Simulation summary

formula & space group & system & method & computed VBM–CBM gap [eV] \\
\hline
Pb3STeSe & C2/m, No. 12 & (100) in-plane biaxial strain of +2.4%, no out-of-plane cell relaxation & r2SCANh & 1.11 \\